First-principles data

compound & case & functional & remark & decadic logarithm of the uptake rate ratio r(Mo(110))/r(HfO$_2$) at 250 °C & decadic logarithm of the uptake rate ratio r(Mo(110))/r(HfO$_2$) at 400 °C & decadic logarithm of the uptake rate ratio r(Mo(110))/r(HfO$_2$) at 550 °C \\
\hline
clean Mo(110) compared with amorphous HfO$_2$ with an OH density of 6.7 nm⁻² & initial uptake of MoO2Cl2 after the inhibitor 3-hexyne (100 Pa; a layer with a one-molecule gap in each cell wherever it stays), partial pressure of the precursor: 10 Pa & transition-state theory on r2SCAN+rVV10 (no better than guessing on published processes) & this method missed its lab check on sticking probabilities; first steps on ideal surfaces, not a film's selectivity; one patch of a glass that a learned potential made; this approach missed its lab check on selectivity; uptake on Mo(110) may be too high & 0.0 & 0.0 & 0.0 \\